Computed values

We ran an optimally tuned hybrid (PBE-based, with a spin-orbit correction) on SrZnSi<sub>2</sub>O<sub>6</sub> in C2/c, No. 15 and found that its theoretical excess of the least direct gap over the band gap, by the optimally tuned hybrid is 0.09 eV.
When TeO3 in R-3c is calculated with an optimally tuned hybrid (PBE-based, with a spin-orbit correction), the theoretical excess of the least direct gap over the band gap, by the optimally tuned hybrid is 0.01 eV.